{"compound": "Y3PdZn3Si2", "space_group": "#157", "method": "r²SCAN", "density of states within about 0.4 eV of the Fermi energy [states/eV per atom]": 0.391}
{"compound": "Cr4SbSe8", "space_group": "#166", "system": "neutral interstitial hydrogen, simulation box of 26 atoms", "method": "v2-sregTM", "density of states within about 0.4 eV of the Fermi energy [states/eV per atom]": 0.320, "spin polarization near E_F [%]": 82.58, "net spin magnetic moment per cell [Bohr magnetons]": 23.05, "maximum spin magnetic moment on a single atom [Bohr magnetons]": 3.150}
{"compound": "Sr3Ag3Zn7Ga", "space_group": "#1", "system": "dopants on nearby sites", "method": "PBEsol", "density of states within about 0.4 eV of the Fermi energy [states/eV per atom]": 0.434}
{"compound": "VTaC2", "space_group": "#143", "system": "niobium atom occupying a tantalum lattice site (site 3 of 3), 1 of 9 replaced", "method": "TM", "density of states within about 0.4 eV of the Fermi energy [states/eV per atom]": 0.477}
{"compound": "niobium gallium carbide MAX phase", "system": "lithium atom occupying a gallium lattice site, 1 of 8 replaced", "method": "r2SCAN+SOC", "density of states within about 0.4 eV of the Fermi energy [states/eV per atom]": 0.394}
{"compound": "Sc3ZnO", "space_group": "P63/m", "method": "HSE06", "remark": "doubtful", "density of states within about 0.4 eV of the Fermi energy [states/eV per atom]": 0.646}
{"compound": "Mo2CoAl9", "space_group": "#1", "system": "neutral missing aluminum atom (site 2 of 5), simulation box of 36 atoms", "method": "PBEsol", "density of states within about 0.4 eV of the Fermi energy [states/eV per atom]": 0.536}
{"compound": "TaCo3", "space_group": "#194", "system": "rhodium atom occupying a cobalt lattice site, 1 of 18 replaced", "method": "HISS", "remark": "doubtful: the cells may be in different spin or electronic states, so their differences needn't come from the stated change", "density of states within about 0.4 eV of the Fermi energy [states/eV per atom]": 0.373}
{"compound": "W3Mo3Ru7", "space_group": "#160", "system": "neutral missing ruthenium atom (next to 3 Mo, 5 Ru and 4 W), simulation box of 52 atoms", "method": "HSE06", "density of states within about 0.4 eV of the Fermi energy [states/eV per atom]": 0.719}
{"compound": "Pd3Ni2", "space_group": "C2/c", "system": "neutral Pd vacancy (next to 6 Ni and 6 Pd), 30-atom cell", "method": "r²SCAN", "density of states within about 0.4 eV of the Fermi energy [states/eV per atom]": 0.928, "spin polarization near E_F [%]": -65.83, "net spin magnetic moment per cell [Bohr magnetons]": 16.27, "maximum spin magnetic moment on a single atom [Bohr magnetons]": 1.097}
{"compound": "BaPtBiO6", "space_group": "#149", "method": "OFR2", "density of states within about 0.4 eV of the Fermi energy [states/eV per atom]": 0.622}
{"compound": "Ca2Au4AgAl3", "space_group": "#115", "system": "neutral missing calcium atom, simulation box of 30 atoms", "method": "r2SCAN+rVV10", "density of states within about 0.4 eV of the Fermi energy [states/eV per atom]": 0.394}